Simulation summary

Task: estimate the r2SCAN+D3(BJ) result for neutral antisite Ga on the Mo sublattice (Ga_Mo) in MoGaO4 (No. 109) (36-atom cell).
Answer: net μ_spin per cell 3 μB and largest local magnetic moment (spin contribution) 0.603 μB

Task: estimate the PET-MAD-S 1.6 (machine-learned potential) result for AuAgIn4 (No. 123).
Answer: shear modulus (VRH average) 11.62 GPa, VRH-averaged elastic modulus E 32.60 GPa, c11 73.37 GPa, c12 44.72 GPa, c13 50.41 GPa and c33 64.92 GPa

Task: estimate the r2SCAN result for a neutral O interstitial defect (O_i) in Ga4Al4N7As (No. 8) (32-atom cell, from the pure elements).
Answer: formation energy E_f -0.8 eV

Task: estimate the r2SCAN result for a (010) slab of Sr5Ca2 (No. 12) (8.7 Å film).
Answer: surface energy σ 0.4 J m-2

Q: What does LDA give for Cs4Mg2Cd2Sb3As (No. 42)?
A: The ΔE_mix vs. P-4m2 Cs2MgCdAs2 and P-4m2 Cs2MgCdSb2 is 7.830 meV per atom.

Q: What does RS-DDH give for petedunnite (CaZnSi2O6) (C2/c)?
A: The calculated largest eigenvalue gap in the neighborhood of the Fermi level is 7.626 eV and the calculated E_LUMO − E_HOMO is 7.626 eV.

Task: estimate the LDA result for a neutral Ti-on-Cu antisite (12-fold site) in Ti3Cu4Si2 (P-62m) (27-atom cell).
Answer: near-Fermi-level density of states (DOS, window half-width ≈ 0.4 eV) 0.636 states/eV per atom

Task: estimate the r2SCAN result for a neutral Pt-on-Cu antisite (site 4 of 4) in Pt2AuCu9 (P4/mmm) (48-atom cell).
Answer: near-Fermi-level density of states (DOS, window half-width ≈ 0.4 eV) 0.340 states/eV per atom

Q: What does vdW-DF3-opt1 give for the (101) surface of Zr4CoGa (P4/mcc) (4.1 Å film)?
A: The workfunction is 3.8 eV.

Task: estimate the rSCAN result for CsKAg2F6 (No. 97).
Answer: calculated band gap 0.0 eV

Task: estimate the BEEF-vdW result for a (110) slab of Nb2WMo (No. 225) (6.8 Å film).
Answer: workfunction 4.8 eV

Task: estimate the rev-vdW-DF2 result for a (110) slab of MgHN (No. 40) (5.3 Å film).
Answer: E_vac − E_CBM 2.9 eV